Calculated properties

r²SCAN predicts that the 119Sn Mössbauer spectrum of InPuSn2Cl8 (P-1) has an isomer shift (IS) at the Sn site relative to CaSnO₃ or SnO₂ of 3.95 mm/s, a ΔE_Q(Sn) of 1.26 mm/s, a principal component of the electric field gradient at the tin site of -15.0 ×10²¹ V/m² and an EFG asymmetry parameter η at the Sn site of 0.27.
r²SCAN predicts that B₄O₁₂Sc₃Tm (P1̄) has an average electron effective mass of 1.90 m₀.
r²SCAN predicts that GeMgNSr₂ (P4/mmm) has an electron occupation of the 4s subshell per germanium atom of 1.8, a barycentre of the filled part of the Ge 4s band referenced to the Fermi energy of -7.25 eV, an electron occupation of the 4p subshell per germanium atom of 3.9, a barycentre of the filled part of the Ge 4p band referenced to the Fermi energy of -0.80 eV, an electron occupation of the 2p subshell per nitrogen atom of 4.9 and a barycentre of the filled part of the N 2p band referenced to the Fermi energy of -1.89 eV.
r²SCAN gives InNb₃ (Cmcm) an unscreened intraband plasma energy of 3.03 eV, an unscreened plasma energy (minimum over polarisation directions) of 2.77 eV, a lowest plasmon energy ħω_pl of 19.36 eV, a localised surface plasmon Q factor (−ε_1/ε_2) for 633 nm light of 0.01, a solar absorptance at zero transmittance of 40 % and a T_lum (film thickness 10 nm) of 19 %.